{"formula": "monoclinic PbSn2GeTe4 (010) surface", "sg": "Cm", "xc": "r2SCAN+rVV10", "surface energy [J/m²]": 0.44}
{"formula": "rhombohedral Ga5Al7O16 (01-15) surface", "sg": "R3m", "xc": "DFT-r2SCAN", "surface energy [J/m²]": 1.18}
{"formula": "orthorhombic Bi2As (010) surface", "sg": "Imma", "xc": "r2SCAN+rVV10", "surface energy [J/m²]": 0.37}
{"formula": "Cs3KNa2Y2(O2)F10", "sg": "Immm", "case": "(101) surface", "xc": "r2SCAN+rVV10", "surface energy [J/m²]": 0.49}
{"formula": "Bi4Se3S3", "sg": "Pmc21", "case": "(013) surface", "xc": "r2SCAN+rVV10", "surface energy [J/m²]": 0.37}
{"formula": "tetragonal MgNiO2 (110) surface", "sg": "P4/mmm", "xc": "r2SCAN+U", "surface energy [J/m²]": 1.12}
{"formula": "cubic lanthanum sesquicarbide (La2C3)", "sg": "I-43d", "case": "(321) face", "xc": "DFT-r2SCAN", "remark": "perhaps lowered by a distortion", "surface energy [J/m²]": 0.89}
{"formula": "hexagonal Ti3Ru3AsP2 (10-11) surface", "sg": "P-62m", "xc": "r2SCAN+rVV10", "surface energy [J/m²]": 2.07}
{"formula": "ZnInGaGeAs4", "sg": "I-4", "case": "(100) surface", "xc": "DFT-r2SCAN", "surface energy [J/m²]": 0.84}
{"formula": "tetragonal BaPd2Sb2 (101) surface", "sg": "P4/nmm", "xc": "DFT-r2SCAN", "surface energy [J/m²]": 0.72}
{"formula": "trigonal Ag2Mg5Cd3I18 (10-11) surface", "sg": "P321", "xc": "r2SCAN+rVV10", "remark": "perhaps lowered by a distortion", "surface energy [J/m²]": 0.20}
{"formula": "rhombohedral TiTaReOs (10-10) surface", "sg": "R-3m", "xc": "DFT-r2SCAN", "surface energy [J/m²]": 3.54}
{"formula": "LiLaMg2", "sg": "P4/nmm", "case": "(001) surface", "xc": "DFT-r2SCAN", "surface energy [J/m²]": 0.74}
{"formula": "orthorhombic hafnium titanate (HfTiO4)", "sg": "Pca2_1", "case": "(110) face", "xc": "DFT-r2SCAN", "surface energy [J/m²]": 1.25}
{"formula": "orthorhombic bismuth pyrotitanate (Bi2Ti2O7)", "sg": "Ima2", "case": "(121) face", "xc": "DFT-r2SCAN", "surface energy [J/m²]": 0.74}
{"formula": "SrCa6Pd3O12", "sg": "P1", "case": "(01-1) surface", "xc": "DFT-r2SCAN", "surface energy [J/m²]": 0.96}
{"formula": "Li2Sr3Ge3", "sg": "Cmcm", "case": "(113) surface", "xc": "r2SCAN+rVV10", "remark": "perhaps lowered by a distortion", "surface energy [J/m²]": 0.83}
{"formula": "double perovskite barium indium tantalate (210) surface", "xc": "DFT-r2SCAN", "surface energy [J/m²]": 1.38}
{"formula": "monoclinic Pb3MoO6 (001) surface", "sg": "C2/c", "xc": "DFT-r2SCAN", "surface energy [J/m²]": 0.12}
{"formula": "orthorhombic sulphur tetrafluoride (SF4)", "sg": "Fdd2", "case": "(120) face", "xc": "r2SCAN+rVV10", "surface energy [J/m²]": 0.10}
{"formula": "tetragonal MgGa2SiAs4 (102) surface", "sg": "I-42m", "xc": "DFT-r2SCAN", "surface energy [J/m²]": 0.71}
{"formula": "orthorhombic RuAlB (111) surface", "sg": "Cmcm", "xc": "DFT-r2SCAN", "surface energy [J/m²]": 0.72}
{"formula": "monoclinic nitrosonium hexafluorophosphate ((NO)(PF6))", "sg": "P2_1", "case": "(110) face", "xc": "r2SCAN+rVV10", "surface energy [J/m²]": 0.15}
{"formula": "orthorhombic Sr3Bi2O (130) surface", "sg": "Pbam", "xc": "r2SCAN+rVV10", "surface energy [J/m²]": 0.68}